DFT results

Task: estimate the r2SCANh result for MgZn3Si3As6Se [R3].
Answer: formation energy -0.43 eV per atom

Task: estimate the rev-vdW-DF2 result for Ge2Te3 [P-3m1].
Answer: formation energy -0.03 eV per atom